Calculated properties

| compound | space group | system | functional | remark | calculated VBM–CBM gap [eV] |
|---|---|---|---|---|---|
| CaMgSb$_2$ | - | slab cut parallel to the (100) plane, ~9 Å slab cut parallel to the {100} planes of the tetragonal parent structure | optPBE-vdW | doubtful: the gap is so narrow that the bands may be crossed or inverted | 0.1 |
| Pb3SnSe4 | P4/mmm | (110) surface, 6.1 Å film | GGA-PBEsol | - | 1.1 |
| BaPdO3 | C2/m | (100) surface, 9.7 Å film | HSE | - | 3.3 |
| CuGe$_2$As$_3$ | Imm2, #44 | - | WC | - | 0.0 |